{"compound": "Hf3NbO8", "space_group": "P-4m2", "system": "-2% biaxial strain in the (001) plane", "method": "GGA-PBE", "strain along the (001) plane normal [%]": 1.141}
{"compound": "tetragonal WGeSi", "space_group": "No. 107", "system": "under biaxial strain of -1% in the (001) plane", "method": "GGA-PBEsol", "strain along the (001) plane normal [%]": 0.454}
{"compound": "rhombohedral Bi4S3Te3", "space_group": "No. 160", "system": "under biaxial strain of +1.5% in the (001) plane", "method": "PBE+D3(BJ)", "strain along the (001) plane normal [%]": -1.769}
{"compound": "tetragonal HfTiVN3", "space_group": "No. 107", "system": "under biaxial strain of +1.2% in the (001) plane", "method": "GGA-PBEsol", "strain along the (001) plane normal [%]": -0.544}
{"compound": "tetragonal Ru2IrNi2Al5", "space_group": "No. 99", "system": "under biaxial strain of +1.5% in the (001) plane", "method": "GGA-PBEsol", "strain along the (001) plane normal [%]": -1.087}
{"compound": "tetragonal TaWCo6", "space_group": "No. 123", "system": "under biaxial strain of -2.4% in the (001) plane", "method": "GGA-PBEsol", "strain along the (001) plane normal [%]": 2.267}
{"compound": "tetragonal InAlN2", "space_group": "No. 122", "system": "under biaxial strain of +1.2% in the (001) plane", "method": "GGA-PBEsol", "strain along the (001) plane normal [%]": -1.526}
{"compound": "SrSnO3", "space_group": "P4/mbm", "system": "-0.8% biaxial strain in the (001) plane", "method": "GGA-PBE", "strain along the (001) plane normal [%]": 0.573}
{"compound": "tetragonal In6GaP5As2", "space_group": "No. 107", "system": "under biaxial strain of +0.8% in the (001) plane", "method": "r²SCAN", "strain along the (001) plane normal [%]": -1.519}
{"compound": "tetragonal CrN (chromium nitride)", "space_group": "No. 139", "system": "under biaxial strain of -1% in the (001) plane", "method": "GGA-PBEsol", "strain along the (001) plane normal [%]": 0.286}
{"compound": "T′-praseodymium cuprate", "space_group": "No. 139", "system": "under biaxial strain of -1% in the (001) plane", "method": "GGA-PBE", "strain along the (001) plane normal [%]": 0.566}
{"compound": "Rb2Pd3Se4", "space_group": "Fddd", "system": "-0.75% biaxial strain in the (001) plane", "method": "GGA-PBEsol", "strain along the (001) plane normal [%]": 0.694}
{"compound": "tetragonal K2Zn6O7", "space_group": "No. 136", "system": "under biaxial strain of -1.6% in the (001) plane", "method": "r²SCAN", "strain along the (001) plane normal [%]": 1.709}
{"compound": "tetragonal In2MnSnTe4", "space_group": "No. 121", "system": "under biaxial strain of -1.6% in the (001) plane", "method": "GGA-PBEsol", "strain along the (001) plane normal [%]": 1.344}
{"compound": "tetragonal Co15Al4", "space_group": "No. 123", "system": "under biaxial strain of -1% in the (001) plane", "method": "GGA-PBEsol", "strain along the (001) plane normal [%]": 1.880}
{"compound": "tetragonal ZrNbCN", "space_group": "No. 99", "system": "under biaxial strain of -3% in the (001) plane", "method": "GGA-PBE", "strain along the (001) plane normal [%]": 1.444}
{"compound": "Mo3P", "space_group": "I-42m", "system": "-2.4% biaxial strain in the (001) plane", "method": "r²SCAN", "strain along the (001) plane normal [%]": 2.336}
{"compound": "tetragonal BaSrNbTiO6", "space_group": "No. 99", "system": "under biaxial strain of -2.4% in the (001) plane", "method": "GGA-PBEsol", "strain along the (001) plane normal [%]": 1.516}
{"compound": "tetragonal WSe3 (tungsten triselenide)", "space_group": "No. 127", "system": "under biaxial strain of +0.75% in the (001) plane", "method": "PBE+D3(BJ)", "strain along the (001) plane normal [%]": -0.318}
{"compound": "TiRh", "space_group": "P4/mmm", "system": "+1.2% biaxial strain in the (001) plane", "method": "r²SCAN", "strain along the (001) plane normal [%]": -1.643}
{"compound": "tetragonal Sr2RuNbO6", "space_group": "No. 87", "system": "under biaxial strain of +1.6% in the (001) plane", "method": "GGA-PBEsol", "strain along the (001) plane normal [%]": -0.991}
{"compound": "tetragonal Ti3Pt2NiGe3", "space_group": "No. 119", "system": "under biaxial strain of +1.2% in the (001) plane", "method": "r²SCAN", "strain along the (001) plane normal [%]": -1.272}
{"compound": "t-zirconia", "system": "under biaxial strain of +2.4% in the (001) plane", "method": "GGA-PBEsol", "strain along the (001) plane normal [%]": -0.887}
{"compound": "Mg4ZnO5", "space_group": "I4/m", "system": "-1% biaxial strain in the (001) plane", "method": "GGA-PBEsol", "strain along the (001) plane normal [%]": 0.747}
{"compound": "β-bismuth arsenate", "system": "under biaxial strain of -2% in the (001) plane", "method": "GGA-PBE", "strain along the (001) plane normal [%]": 2.277}
{"compound": "tetragonal LaMnAu2", "space_group": "No. 123", "system": "under biaxial strain of +1% in the (001) plane", "method": "GGA-PBEsol", "strain along the (001) plane normal [%]": -1.014}
{"compound": "tetragonal HfZrNbN3", "space_group": "No. 107", "system": "under biaxial strain of +1.6% in the (001) plane", "method": "GGA-PBE", "strain along the (001) plane normal [%]": -0.698}
{"compound": "tetragonal Ba2MnCdO4", "space_group": "No. 123", "system": "under biaxial strain of -1.2% in the (001) plane", "method": "GGA-PBEsol", "strain along the (001) plane normal [%]": 1.198}
{"compound": "CuAu-ordered GaAlAs2", "space_group": "No. 115", "system": "under biaxial strain of -1.5% in the (001) plane", "method": "GGA-PBE", "strain along the (001) plane normal [%]": 1.337}
{"compound": "tetragonal RuIn3", "space_group": "No. 136", "system": "under biaxial strain of +2.4% in the (001) plane", "method": "r²SCAN", "strain along the (001) plane normal [%]": -2.720}
{"compound": "MoSi2-type OsAl2", "system": "under biaxial strain of -0.8% in the (001) plane", "method": "GGA-PBE", "strain along the (001) plane normal [%]": 0.571}
{"compound": "LiCuIn2Se4", "space_group": "I-4", "system": "-2.4% biaxial strain in the (001) plane", "method": "GGA-PBE", "strain along the (001) plane normal [%]": 2.782}